Calculated properties

H₂/W(110) adsorption system | optB88-vdW//rev-vdW-DF2 (remark: the same calculation in rev-vdW-DF2 missed its lab check on binding energies) | harmonic free energy of adsorption at 10 Pa (200 °C) 0.58 eV | harmonic free energy of adsorption at 10 Pa (300 °C) 0.78 eV | harmonic free energy of adsorption at 10 Pa (400 °C) 0.97 eV
Al(N(CH₃)₂)Cl₂ adsorbate on Al₃Sc(111) with mixed Al/Sc termination | r2SCAN+rVV10//rev-vdW-DF2 (remark: the same calculation in rev-vdW-DF2 missed its lab check on binding energies) | harmonic free energy of adsorption at 10 Pa (200 °C) -0.71 eV | harmonic free energy of adsorption at 10 Pa (300 °C) -0.43 eV | harmonic free energy of adsorption at 10 Pa (400 °C) -0.15 eV
atomic Cl adsorbed on Si-terminated C49-TiSi2(021) (axes a < c < b) | rev-vdW-DF2 (remark: this method missed its lab check on binding energies) | harmonic free energy of adsorption at 10 Pa (200 °C) -2.76 eV | harmonic free energy of adsorption at 10 Pa (300 °C) -2.55 eV | harmonic free energy of adsorption at 10 Pa (400 °C) -2.34 eV
CH₂NH/Pt(111) adsorption system | optB88-vdW//rev-vdW-DF2 (remark: the same calculation in rev-vdW-DF2 missed its lab check on binding energies) | harmonic free energy of adsorption at 10 Pa (200 °C) -0.07 eV | harmonic free energy of adsorption at 10 Pa (300 °C) 0.21 eV | harmonic free energy of adsorption at 10 Pa (400 °C) 0.49 eV
SiI₃OCH(CH₂N(CH₃)₂)(CH₃) adsorbed on Ni/Si-terminated NiSi(111) | optB88-vdW//rev-vdW-DF2 (remark: the same calculation in rev-vdW-DF2 missed its lab check on binding energies) | harmonic free energy of adsorption at 10 Pa (200 °C) -0.29 eV | harmonic free energy of adsorption at 10 Pa (300 °C) 0.03 eV | harmonic free energy of adsorption at 10 Pa (400 °C) 0.35 eV
CoF₂ on Si-terminated CoSi₂(111) | rev-vdW-DF2 (remark: this method missed its lab check on binding energies; some starts fell apart, so it may be short-lived) | harmonic free energy of adsorption at 10 Pa (200 °C) -1.68 eV | harmonic free energy of adsorption at 10 Pa (300 °C) -1.42 eV | harmonic free energy of adsorption at 10 Pa (400 °C) -1.17 eV
PF₃ on Si-terminated hexagonal MoSi₂(101̄1) | rev-vdW-DF2 (remark: this method missed its lab check on binding energies) | harmonic free energy of adsorption at 10 Pa (200 °C) 0.23 eV | harmonic free energy of adsorption at 10 Pa (300 °C) 0.49 eV | harmonic free energy of adsorption at 10 Pa (400 °C) 0.74 eV
CH3CH2CH3 adsorbed on Ru(10-11) | rev-vdW-DF2 (remark: this method missed its lab check on binding energies) | harmonic free energy of adsorption at 10 Pa (200 °C) 0.61 eV | harmonic free energy of adsorption at 10 Pa (300 °C) 0.83 eV | harmonic free energy of adsorption at 10 Pa (400 °C) 1.05 eV
Al(N(CH3)2)(C2H5)2 adsorbed on Al-terminated Al3Ti(110) | r2SCAN+rVV10//rev-vdW-DF2 (remark: the same calculation in rev-vdW-DF2 missed its lab check on binding energies; some starts fell apart, so it may be short-lived) | harmonic free energy of adsorption at 10 Pa (200 °C) -0.47 eV | harmonic free energy of adsorption at 10 Pa (300 °C) -0.16 eV | harmonic free energy of adsorption at 10 Pa (400 °C) 0.14 eV
NbCl4 adsorbed on Si-terminated NbSi2(10-12) | optB88-vdW//rev-vdW-DF2 (remark: the same calculation in rev-vdW-DF2 missed its lab check on binding energies) | harmonic free energy of adsorption at 10 Pa (200 °C) -1.25 eV | harmonic free energy of adsorption at 10 Pa (300 °C) -0.95 eV | harmonic free energy of adsorption at 10 Pa (400 °C) -0.66 eV
AlI adsorbate on the Al/Ir-terminated IrAl(110) facet | r2SCAN+rVV10//rev-vdW-DF2 (remark: the same calculation in rev-vdW-DF2 missed its lab check on binding energies) | harmonic free energy of adsorption at 10 Pa (200 °C) -2.74 eV | harmonic free energy of adsorption at 10 Pa (300 °C) -2.49 eV | harmonic free energy of adsorption at 10 Pa (400 °C) -2.24 eV
BH2F adsorbed on Mo(321) | r2SCAN+rVV10//rev-vdW-DF2 (remark: the same calculation in rev-vdW-DF2 missed its lab check on binding energies) | harmonic free energy of adsorption at 10 Pa (200 °C) -1.03 eV | harmonic free energy of adsorption at 10 Pa (300 °C) -0.78 eV | harmonic free energy of adsorption at 10 Pa (400 °C) -0.53 eV
BCl₃/Ni(111) adsorption system | rev-vdW-DF2 (remark: this method missed its lab check on binding energies) | harmonic free energy of adsorption at 10 Pa (200 °C) 0.06 eV | harmonic free energy of adsorption at 10 Pa (300 °C) 0.30 eV | harmonic free energy of adsorption at 10 Pa (400 °C) 0.54 eV
CH3Cl adsorbed on Al/Ni-terminated NiAl(110) | optB88-vdW//rev-vdW-DF2 (remark: the same calculation in rev-vdW-DF2 missed its lab check on binding energies) | harmonic free energy of adsorption at 10 Pa (200 °C) 0.66 eV | harmonic free energy of adsorption at 10 Pa (300 °C) 0.86 eV | harmonic free energy of adsorption at 10 Pa (400 °C) 1.06 eV
CH₃/Rh(111) adsorption system | r2SCAN+rVV10//rev-vdW-DF2 (remark: the same calculation in rev-vdW-DF2 missed its lab check on binding energies; the slab's lower magnetic state isn't used) | harmonic free energy of adsorption at 10 Pa (200 °C) -0.94 eV | harmonic free energy of adsorption at 10 Pa (300 °C) -0.70 eV | harmonic free energy of adsorption at 10 Pa (400 °C) -0.46 eV
CH₂NH adsorbate on the Hf/N-terminated HfN(100) facet | r2SCAN+rVV10//rev-vdW-DF2 (remark: the same calculation in rev-vdW-DF2 missed its lab check on binding energies) | harmonic free energy of adsorption at 10 Pa (200 °C) -1.22 eV | harmonic free energy of adsorption at 10 Pa (300 °C) -0.96 eV | harmonic free energy of adsorption at 10 Pa (400 °C) -0.71 eV
SiF3I adsorbed on Si-terminated IrSi(011) (axes b < a < c) | r2SCAN+rVV10//rev-vdW-DF2 (remark: the same calculation in rev-vdW-DF2 missed its lab check on binding energies) | harmonic free energy of adsorption at 10 Pa (200 °C) 0.71 eV | harmonic free energy of adsorption at 10 Pa (300 °C) 0.95 eV | harmonic free energy of adsorption at 10 Pa (400 °C) 1.19 eV
MoBr3 adsorbed on Si-terminated Mo3Si(110) | rev-vdW-DF2 (remark: this method missed its lab check on binding energies) | harmonic free energy of adsorption at 10 Pa (200 °C) -3.16 eV | harmonic free energy of adsorption at 10 Pa (300 °C) -2.86 eV | harmonic free energy of adsorption at 10 Pa (400 °C) -2.58 eV
Ir(acac)(CO)₂/Ir(111), acac: acetylacetonate | r2SCAN+rVV10//rev-vdW-DF2 (remark: the same calculation in rev-vdW-DF2 missed its lab check on binding energies) | harmonic free energy of adsorption at 10 Pa (200 °C) -2.13 eV | harmonic free energy of adsorption at 10 Pa (300 °C) -1.83 eV | harmonic free energy of adsorption at 10 Pa (400 °C) -1.54 eV
CH₃CH(CH₃)NCCHNC(CH₃)CH₃ adsorbate on the Co/Si-terminated CoSi(100) facet | r2SCAN+rVV10//rev-vdW-DF2 (remark: the same calculation in rev-vdW-DF2 missed its lab check on binding energies; the slab's lower magnetic state isn't used) | harmonic free energy of adsorption at 10 Pa (200 °C) -2.34 eV | harmonic free energy of adsorption at 10 Pa (300 °C) -1.98 eV | harmonic free energy of adsorption at 10 Pa (400 °C) -1.63 eV
HN(CH₃)₂ on Al-terminated RuAl(100) | optB88-vdW//rev-vdW-DF2 (remark: the same calculation in rev-vdW-DF2 missed its lab check on binding energies) | harmonic free energy of adsorption at 10 Pa (200 °C) 0.13 eV | harmonic free energy of adsorption at 10 Pa (300 °C) 0.38 eV | harmonic free energy of adsorption at 10 Pa (400 °C) 0.63 eV
SiCl₄/Co(0001) adsorption system | rev-vdW-DF2 (remark: this method missed its lab check on binding energies) | harmonic free energy of adsorption at 10 Pa (200 °C) 0.74 eV | harmonic free energy of adsorption at 10 Pa (300 °C) 0.97 eV | harmonic free energy of adsorption at 10 Pa (400 °C) 1.20 eV
adsorbed H₂O on the Si-terminated (011) surface of MnP-type RhSi (axis convention b < a < c) | RPBE//rev-vdW-DF2 (remark: the same calculation in rev-vdW-DF2 missed its lab check on binding energies) | harmonic free energy of adsorption at 10 Pa (200 °C) 0.84 eV | harmonic free energy of adsorption at 10 Pa (300 °C) 1.06 eV | harmonic free energy of adsorption at 10 Pa (400 °C) 1.27 eV
Al(acac)I2 adsorbed on Al-terminated θ-CuAl2(001), acac: acetylacetonate | r2SCAN+rVV10//rev-vdW-DF2 (remark: the same calculation in rev-vdW-DF2 missed its lab check on binding energies; an adsorbate has partly split) | harmonic free energy of adsorption at 10 Pa (200 °C) -0.73 eV | harmonic free energy of adsorption at 10 Pa (300 °C) -0.40 eV | harmonic free energy of adsorption at 10 Pa (400 °C) -0.08 eV
c-CH₂CH₂CH₂CH₂CH₂CH₂CHCH/Cu(111) | optB88-vdW//rev-vdW-DF2 (remark: the same calculation in rev-vdW-DF2 missed its lab check on binding energies) | harmonic free energy of adsorption at 10 Pa (200 °C) 0.40 eV | harmonic free energy of adsorption at 10 Pa (300 °C) 0.67 eV | harmonic free energy of adsorption at 10 Pa (400 °C) 0.93 eV
CH₃I on Si-terminated NiSi₂(111) | rev-vdW-DF2 (remark: this method missed its lab check on binding energies) | harmonic free energy of adsorption at 10 Pa (200 °C) 0.71 eV | harmonic free energy of adsorption at 10 Pa (300 °C) 0.92 eV | harmonic free energy of adsorption at 10 Pa (400 °C) 1.13 eV
AlF on Al-terminated Al₃Ta(110) | r2SCAN+rVV10//rev-vdW-DF2 (remark: the same calculation in rev-vdW-DF2 missed its lab check on binding energies) | harmonic free energy of adsorption at 10 Pa (200 °C) -0.54 eV | harmonic free energy of adsorption at 10 Pa (300 °C) -0.32 eV | harmonic free energy of adsorption at 10 Pa (400 °C) -0.11 eV